At the PBEsol + Boltzmann transport with a constant mean free path level, Co$_{2}$ZrSi$_{2}$ [I4/mmm] (r2SCAN structure) (remark: the same calculation in r2SCAN missed its lab check) shows an ordinary Hall coefficient R$_{0}$ at 295 K in a weak field parallel to a (negative for electron-like carriers) of 0.507 ×10⁻¹⁰ m³/C, a low-field ordinary Hall coefficient R$_{H}$ at 295 K for B ∥ c of -0.414 ×10⁻¹⁰ m³/C and a directional mean of the ordinary Hall coefficient for ω$_{cτ}$ ≪ 1 at 295 K (R$_{H}$ < 0 for electrons) of 0.200 ×10⁻¹⁰ m³/C.
According to HSE06 + Boltzmann transport with a constant mean free path, Pt2Al [Pnma] (r2SCAN structure, axes b < a < c) (remark: the same calculation in r2SCAN missed its lab check; a component's sign depends on the scattering that is assumed) has an ordinary Hall coefficient R$_{0}$ at 295 K in a weak field parallel to a (negative for electron-like carriers) of 1.60 ×10⁻¹⁰ m³/C, an ordinary Hall effect (OHE) coefficient in a weak b-axis magnetic field at 295 K (negative for electrons) of 2.89 ×10⁻¹⁰ m³/C, a low-field ordinary Hall coefficient R$_{H}$ at 295 K for B ∥ c of -0.826 ×10⁻¹⁰ m³/C and a directional mean of the ordinary Hall coefficient for ω$_{cτ}$ ≪ 1 at 295 K (R$_{H}$ < 0 for electrons) of 1.22 ×10⁻¹⁰ m³/C.
At the r²SCAN + Boltzmann transport with a constant mean free path level, BiPd$_{3}$ [Pmma] (r2SCAN structure, axes c < b < a) (remark: this method missed its lab check; a component's sign depends on the scattering that is assumed) shows an ordinary Hall coefficient R$_{0}$ at 295 K in a weak field parallel to a (negative for electron-like carriers) of -0.702 ×10⁻¹⁰ m³/C, an ordinary Hall effect (OHE) coefficient in a weak b-axis magnetic field at 295 K (negative for electrons) of -4.33 ×10⁻¹⁰ m³/C, a low-field ordinary Hall coefficient R$_{H}$ at 295 K for B ∥ c of -2.12 ×10⁻¹⁰ m³/C and a directional mean of the ordinary Hall coefficient for ω$_{cτ}$ ≪ 1 at 295 K (R$_{H}$ < 0 for electrons) of -2.38 ×10⁻¹⁰ m³/C.
According to r²SCAN + spin-orbit coupling + Boltzmann transport with a constant mean free path, beta-Pd$_{3}$Mg [Pm$\bar{3}$m] (r2SCAN structure) (remark: the same calculation in r2SCAN missed its lab check) has an ordinary low-field Hall coefficient R$_{H}$ at 295 K (negative for electrons) of -0.330 ×10⁻¹⁰ m³/C.
At the r²SCAN + Boltzmann transport with a constant mean free path level, TiP2 [Pnma] (r2SCAN structure, axes b < a < c) (remark: this method missed its lab check; so anisotropic that a polycrystal's value can lie far from the mean) shows an ordinary Hall coefficient R$_{0}$ at 295 K in a weak field parallel to a (negative for electron-like carriers) of 0.517 ×10⁻¹⁰ m³/C, an ordinary Hall effect (OHE) coefficient in a weak b-axis magnetic field at 295 K (negative for electrons) of -23.7 ×10⁻¹⁰ m³/C, a low-field ordinary Hall coefficient R$_{H}$ at 295 K for B ∥ c of -13.7 ×10⁻¹⁰ m³/C and a directional mean of the ordinary Hall coefficient for ω$_{cτ}$ ≪ 1 at 295 K (R$_{H}$ < 0 for electrons) of -12.3 ×10⁻¹⁰ m³/C.
According to HSE06 + Boltzmann transport with a constant mean free path, NaHg [Cmcm] (r2SCAN structure, axes c < a < b) (remark: the same calculation in r2SCAN missed its lab check; so anisotropic that a polycrystal's value can lie far from the mean) has an ordinary Hall coefficient R$_{0}$ at 295 K in a weak field parallel to a (negative for electron-like carriers) of -4.62 ×10⁻¹⁰ m³/C, an ordinary Hall effect (OHE) coefficient in a weak b-axis magnetic field at 295 K (negative for electrons) of -3.29 ×10⁻¹⁰ m³/C, a low-field ordinary Hall coefficient R$_{H}$ at 295 K for B ∥ c of -4.90 ×10⁻¹⁰ m³/C and a directional mean of the ordinary Hall coefficient for ω$_{cτ}$ ≪ 1 at 295 K (R$_{H}$ < 0 for electrons) of -4.27 ×10⁻¹⁰ m³/C.
According to HSE06 + Boltzmann transport with a constant relaxation time, covellite CuS [P63/mmc] (r2SCAN structure) (remark: the same calculation in r2SCAN missed its lab check on Hall coefficients for a constant mean free path; so anisotropic that a polycrystal's value can lie far from the mean) has an ordinary Hall coefficient R$_{0}$ at 295 K in a weak field parallel to a (negative for electron-like carriers) of 4.07 ×10⁻¹⁰ m³/C, a low-field ordinary Hall coefficient R$_{H}$ at 295 K for B ∥ c of 6.69 ×10⁻¹⁰ m³/C and a directional mean of the ordinary Hall coefficient for ω$_{cτ}$ ≪ 1 at 295 K (R$_{H}$ < 0 for electrons) of 4.94 ×10⁻¹⁰ m³/C.
At the LAK + Boltzmann transport with a constant relaxation time level, RhZrGe [Pnma] (r2SCAN structure, axes b < a < c) (remark: the same calculation in r2SCAN missed its lab check on Hall coefficients for a constant mean free path) shows an ordinary Hall coefficient R$_{0}$ at 295 K in a weak field parallel to a (negative for electron-like carriers) of -0.758 ×10⁻¹⁰ m³/C, an ordinary Hall effect (OHE) coefficient in a weak b-axis magnetic field at 295 K (negative for electrons) of 2.29 ×10⁻¹⁰ m³/C, a low-field ordinary Hall coefficient R$_{H}$ at 295 K for B ∥ c of 1.44 ×10⁻¹⁰ m³/C and a directional mean of the ordinary Hall coefficient for ω$_{cτ}$ ≪ 1 at 295 K (R$_{H}$ < 0 for electrons) of 0.993 ×10⁻¹⁰ m³/C.
According to r²SCAN + spin-orbit coupling + Boltzmann transport with a constant mean free path, B2 AlY (r2SCAN structure) (remark: the same calculation in r2SCAN missed its lab check) has an ordinary low-field Hall coefficient R$_{H}$ at 295 K (negative for electrons) of -4.34 ×10⁻¹⁰ m³/C.
According to PBEsol + Boltzmann transport with a constant relaxation time, YGa6 [P4/nbm] (r2SCAN structure) (remark: the same calculation in r2SCAN missed its lab check on Hall coefficients for a constant mean free path; so anisotropic that a polycrystal's value can lie far from the mean) has an ordinary Hall coefficient R$_{0}$ at 295 K in a weak field parallel to a (negative for electron-like carriers) of -4.71 ×10⁻¹⁰ m³/C, a low-field ordinary Hall coefficient R$_{H}$ at 295 K for B ∥ c of -0.152 ×10⁻¹⁰ m³/C and a directional mean of the ordinary Hall coefficient for ω$_{cτ}$ ≪ 1 at 295 K (R$_{H}$ < 0 for electrons) of -3.19 ×10⁻¹⁰ m³/C.
According to r²SCAN + spin-orbit coupling + Boltzmann transport with a constant relaxation time, PdTa$_{2}$Se$_{6}$ [C2/m] (r2SCAN structure, axes b < c < a) (remark: the same calculation in r2SCAN missed its lab check on Hall coefficients for a constant mean free path; without dispersion, so weakly bound layers or chains may lie too far apart; the mean Hall coefficient's sign depends on the scattering that is assumed; so anisotropic that a polycrystal's value can lie far from the mean; numerically unsure, as it hardly conducts in one direction) has a directional mean of the ordinary Hall coefficient for ω$_{cτ}$ ≪ 1 at 295 K (R$_{H}$ < 0 for electrons) of 29.3 ×10⁻¹⁰ m³/C.
According to PBEsol + Boltzmann transport with a constant relaxation time, Al$_{2}$IrLi [Fm$\bar{3}$m] (r2SCAN structure) (remark: the same calculation in r2SCAN missed its lab check on Hall coefficients for a constant mean free path) has an ordinary low-field Hall coefficient R$_{H}$ at 295 K (negative for electrons) of 0.731 ×10⁻¹⁰ m³/C.
At the HSE06 + Boltzmann transport with a constant mean free path level, Pd$_{4}$Lu$_{3}$ [R$\bar{3}$] (r2SCAN structure) (remark: the same calculation in r2SCAN missed its lab check; the mean Hall coefficient's sign depends on the scattering that is assumed) shows an ordinary Hall coefficient R$_{0}$ at 295 K in a weak field parallel to a (negative for electron-like carriers) of 2.85 ×10⁻¹⁰ m³/C, a low-field ordinary Hall coefficient R$_{H}$ at 295 K for B ∥ c of 1.11 ×10⁻¹⁰ m³/C and a directional mean of the ordinary Hall coefficient for ω$_{cτ}$ ≪ 1 at 295 K (R$_{H}$ < 0 for electrons) of 2.27 ×10⁻¹⁰ m³/C.
According to LAK + Boltzmann transport with a constant relaxation time, CoSn-type PbRh (r2SCAN structure) (remark: the same calculation in r2SCAN missed its lab check on Hall coefficients for a constant mean free path; so anisotropic that a polycrystal's value can lie far from the mean) has an ordinary Hall coefficient R$_{0}$ at 295 K in a weak field parallel to a (negative for electron-like carriers) of 2.79 ×10⁻¹⁰ m³/C, a low-field ordinary Hall coefficient R$_{H}$ at 295 K for B ∥ c of -12.6 ×10⁻¹⁰ m³/C and a directional mean of the ordinary Hall coefficient for ω$_{cτ}$ ≪ 1 at 295 K (R$_{H}$ < 0 for electrons) of -2.34 ×10⁻¹⁰ m³/C.
At the HSE06 + Boltzmann transport with a constant mean free path level, Lu5Ge3C [P63/mcm] (r2SCAN structure) (remark: the same calculation in r2SCAN missed its lab check; so anisotropic that a polycrystal's value can lie far from the mean) shows an ordinary Hall coefficient R$_{0}$ at 295 K in a weak field parallel to a (negative for electron-like carriers) of 10.5 ×10⁻¹⁰ m³/C, a low-field ordinary Hall coefficient R$_{H}$ at 295 K for B ∥ c of -15.4 ×10⁻¹⁰ m³/C and a directional mean of the ordinary Hall coefficient for ω$_{cτ}$ ≪ 1 at 295 K (R$_{H}$ < 0 for electrons) of 1.87 ×10⁻¹⁰ m³/C.
According to r²SCAN + spin-orbit coupling + Boltzmann transport with a constant mean free path, AlHfAu$_{2}$ [Fm$\bar{3}$m] (r2SCAN structure) (remark: the same calculation in r2SCAN missed its lab check; the lattice has imaginary phonons at 295 K in one or more functionals) has an ordinary low-field Hall coefficient R$_{H}$ at 295 K (negative for electrons) of -3.76 ×10⁻¹⁰ m³/C.